DFT results

formula, space group, case, functional, E_ads(H) from HSE06 [eV]
LiZrTiTaC2S2, R3m, (0001) surface, the study of adsorption in HSE06 (starting from r2SCAN's structures), 0.81